We ran PBEsol on Ti substituting for Si at the Σ5 (210)[001] symmetric tilt grain boundary in fluorite NiSi2 (one solute atom per 1.30 nm²) (remark: not checked against measurements; the solute relaxes over 1 Å off that site) and found that its segregation energy at the most stable site, relative to a substitutional site in bulk NiSi$_2$ (negative = favorable segregation) is -0.81 eV.
When Cu substituting for Si at the coincidence NiSi$_2$–TiN interface (Si-terminated NiSi$_2$(111), N-terminated TiN(111)) (substituting on the most open Si site, one solute atom per 0.88 nm², matched at 7:12 surface cells, rotated by 10.9°, TiN strained by -2.8% and -2.8%) is calculated with r2SCAN (remark: not checked against measurements; an idealized interface, with no sites tried inside the TiN), the solute binding energy relative to a substitutional site in bulk NiSi$_2$, negative if bound is 1.27 eV.
We ran r2SCAN on S substituting for Ni at the coincidence interface of Si-terminated NiSi2(111) with O-terminated α-quartz SiO2(0001) (one solute atom per 0.88 nm², matched at 7:4 surface cells, rotated by 19.1°, SiO2 strained by 2.4% and 2.4%) (remark: not checked against measurements; an idealized interface, with no sites tried inside the SiO2; the partner has distorted; may depend strongly on the coverage; the solute relaxes over 1 Å off that site) and found that its segregation energy at the most stable site, relative to a substitutional site in bulk NiSi$_2$ (negative = favorable segregation) is -4.68 eV.